DFT results

Task: estimate the mTASK result for tetragonal Zr3Pd2In in P4/mmm.
Answer: density of electronic states g(E) within roughly 0.2 eV on either side of the Fermi level 0.702 states/eV per atom

Q: What does optPBE-vdW give for tetragonal NiAu in P4/nmm (remark: doubtful: the k-mesh, or the interpolation on it, may be too coarse)?
A: The largest local spin magnetic moment μ_spin is 0.432 μ_B.

Q: What does GW (G0W0 from r2SCAN) give for a Co dopant on an Al site (6-fold site) in mullite-type Bi2Al4O9 (1 in 8)?
A: The calculated widest gap in the density of states around E_F is 3.719 eV and the calculated energy of the lowest unoccupied state relative to the highest occupied state is 3.719 eV.

Task: estimate the hybrid DFT (HSE06) result for the (010) surface of Pt5PdGe2Si in Amm2 (5.7 Å film).
Answer: electron work function 5.08 eV

Task: estimate the MGGAC result for the (100) face of tetragonal VWRu in P4/nmm (4.5 Å film) (remark: doubtful).
Answer: electron work function 4.08 eV

Q: What does HISS give for a sheet of orthorhombic ordered InSe0.5S0.5 in Pmn21 (1 layer)?
A: The ionization potential is 6.96 eV.

Q: What does HISS give for a neutral vacancy on the Nb sublattice (site 2 of 6) in orthorhombic Nb14WRh in Cmmm (32-atom cell)?
A: The density of electronic states g(E) within roughly 0.4 eV on either side of the Fermi level is 0.852 states/eV per atom.

Q: What does vdW-DF-C09 give for tetragonal Y4IrAg3 in P4/mmm (remark: doubtful: it includes the strain energy of another functional's geometry)?
A: The formation energy is -0.47 eV atom⁻¹.

Task: estimate the hybrid DFT (HSE06) result for IrNiAg5 in Cm.
Answer: density of electronic states g(E) within roughly 0.4 eV on either side of the Fermi level 0.447 states/eV per atom

Q: What does MS-B86bl give for an Al dopant on a Mg site in tetragonal MgV2O4 in I41/amd (1 in 4) (remark: not the ground state; doubtful: it includes the strain energy of another functional's geometry)?
A: The substitution energy E_sub is -0.20 eV.

Q: What does DFT (PBEsol) give for cubic TaRu3B in Pm-3m?
A: The density of electronic states g(E) within roughly 0.4 eV on either side of the Fermi level is 0.304 states/eV per atom.

Q: What does r2SCAN+rVV10 give for a neutral Fe vacancy in a sheet of FePd2O6 (36-atom cell, from the pure elements)?
A: The energy of formation is 6.35 eV.

Task: estimate the hybrid DFT (HSE06) result for orthorhombic Ca3Pt3NiPd2Ge6 in F222 (remark: doubtful: it includes the strain energy of another functional's geometry).
Answer: formation energy referenced to the I-4m2 phases of CaPtPdGe2 and CaPtNiGe2 -7.942 meV atom⁻¹

Q: What does DFT (LDA) give for a neutral Cd vacancy in Cd2HgZnS4 in Pmm2 (32-atom cell)?
A: The calculated widest gap in the density of states around E_F is 0.688 eV and the calculated energy of the lowest unoccupied state relative to the highest occupied state is 0.000 eV.

Task: estimate the DFT (r2SCAN) result for a Be dopant on a Si site in cubic barium disilicide (12.5% Be).
Answer: lattice constant a 6.701 Å, average distance from the impurity site to the 3 nearest atoms 2.352 Å and change in average atomic volume -1.721 %

Q: What does hybrid DFT (HSE06) give for the (010) face of orthorhombic magnesium telluride (MgTe) in Pmmn (21.0 Å film)?
A: The E_vac − E_CBM is 3.06 eV.

Task: estimate the DFT (r2SCAN) result for Hf2Ta2WC5 in R-3m.
Answer: density of electronic states g(E) within roughly 0.4 eV on either side of the Fermi level 0.282 states/eV per atom

Q: What does HSE12 give for the (100) face of monoclinic Ti2Pt3Zn in C2/m (12.3 Å film)?
A: The electron work function is 4.22 eV.

Q: What does DFT (r2SCAN) give for the (110) face of cubic K3CrH6 in Fm-3m (11.9 Å film)?
A: The net magnetization is 0.30 μB per atom.

Q: What does DFT (PBEsol) give for a (0001) film of CrAl3 (about 9 Å thick, with Zn for the outermost Al)?
A: The avg. NN distance r_NN is 2.630 Å, the thickness between the outermost atoms is 6.903 Å and the distance from a substituent to the closest unsubstituted atom of the slab is 2.701 Å.

Task: estimate the PET-OMat-S (machine-learned potential) result for tetragonal Nb3Ge2 in P4/mbm.
Answer: formation energy -0.43 eV atom⁻¹

Q: What does DFT (PBEsol) give for the (10-10) face of rhombohedral Sc4RhAu2Ag in R-3m (4.1 Å film)?
A: The electron work function is 3.30 eV.

Q: What does rev-vdW-DF2 give for a sheet of monoclinic NbSnS4 in C2/m (1 layer)?
A: The formation energy is -0.70 eV atom⁻¹.

Q: What does DFT (PBEsol) give for the (11-20) face of trigonal ordered Cd0.75Hg0.25S0.5Te0.5 in P3m1 (4.4 Å film)?
A: The ionization potential is 5.64 eV.

Q: What does DFT (r2SCAN) give for the (010) face of monoclinic Ag6ZnGa5 in C2/m (8.7 Å film)?
A: The E_surf is 0.71 J/m².

Q: What does r2SCAN+D3(BJ) give for a sheet of orthorhombic NbGeTe4 in Cmc21 (2 layers)?
A: The density of electronic states g(E) within roughly 0.2 eV on either side of the Fermi level is 0.387 states/eV per atom.

Task: estimate the hybrid DFT (HSE06) result for a F dopant on a B site in cubic copper(I) tetracyanoborate (CuBC4N4) in P-43m (1 in 4) (remark: doubtful: the cell isn't fully relaxed).
Answer: calculated widest gap in the density of states around E_F 2.720 eV and calculated energy of the lowest unoccupied state relative to the highest occupied state 2.720 eV

Task: estimate the DFT (r2SCAN) result for RuPtAl2 in P4/mmm.
Answer: lattice constant a 4.180 Å and c-axis lattice parameter 3.114 Å

Task: estimate the DFT (r2SCAN) result for the (010) surface of Sr2CaIn2As4 in C2/m (8.5 Å film).
Answer: E_vac − E_CBM 3.56 eV

Task: estimate the DFT (LDA) result for the (110) face of tetragonal Pb3Sn2S4Se in I4mm (11.7 Å film).
Answer: ionization potential 4.30 eV

Task: estimate the HSE12s result for the (100) surface of AgIn5Sb in I4mm (8.2 Å film) (remark: doubtful: it includes the strain energy of another functional's geometry).
Answer: E_surf 0.37 J/m²

Task: estimate the r2SCAN+rVV10 result for trigonal SrMn2Sb2 in P-3m1.
Answer: largest local spin magnetic moment μ_spin 4.361 μ_B